Crystal & System & Method & Remark & Distance from the La atom to its nearest neighbour, O (charge +4) [Å] & Displacement of the La atom from the lattice site (charge +4) [Å] \\
\hline
B-Nb₂O₅ & La_Nb & HSE06 & this charge state isn't settled & 2.27 & 0.80 \\